Calculations on Br5Cs2Pd [P4/mmm, #123] with r2SCAN+rVV10 yield a density ρ of 4.42 g/cm3, a formation energy with respect to competing phases of 18 meV/atom and a cohesive energy per atom of 2.94 eV atom⁻¹.

With r2SCAN, we obtain for As3Ni2Sn3 [R-3, #148] a density ρ of 6.99 g/cm3, a cohesive energy per atom of 3.61 eV atom⁻¹ and a density of states at the Fermi energy of 0.32 per eV per atom.